Simulation summary

* trigonal RbInSn₂Te₆ [No. 162]: r2SCAN+rVV10 crystal density 5.01 g cm⁻³, signed distance to the hull of all other phases (positive above) 96 meV/atom, cohesive energy (E_coh) 2.92 eV per atom
* monoclinic CsCoO₂ [No. 4]: r2SCAN+U crystal density 5.09 g cm⁻³
* NaOH [C2/c]: DFT (PBE) crystal density 1.94 g cm⁻³, cohesive energy (E_coh) 3.46 eV per atom; vs lab value: NaOH (Cmcm): density 2.03 g/cm³, cohesive energy 999.75 kJ/mol, or 3.4539 eV per atom (enthalpy of atomisation at 298 K)
* monoclinic Tb(OH)₃ [No. 10]: DFT (r2SCAN) crystal density 3.69 g cm⁻³, signed distance to the hull of all other phases (positive above) 219 meV/atom; vs lab value: Tb(OH)3 (P63/m): density 5.72 g/cm³
* rhombohedral CaTa₂N₂ [No. 166]: DFT (r2SCAN) crystal density 10.65 g cm⁻³, signed distance to the hull of all other phases (positive above) -18 meV/atom, cohesive energy (E_coh) 6.74 eV per atom, Fermi-level density of states 0.17 per eV per atom
* tetragonal Li₃Mn₂AsTe₂ [No. 129]: r2SCAN+rVV10 crystal density 4.31 g cm⁻³, signed distance to the hull of all other phases (positive above) 30 meV/atom, cohesive energy (E_coh) 3.31 eV per atom
* monoclinic Sr₂HfO₄ [No. 14]: DFT (r2SCAN) crystal density 6.51 g cm⁻³, signed distance to the hull of all other phases (positive above) 13 meV/atom, cohesive energy (E_coh) 6.49 eV per atom
* monoclinic FeHPO₃ [No. 12]: r2SCAN+U crystal density 3.23 g cm⁻³, signed distance to the hull of all other phases (positive above) 13 meV/atom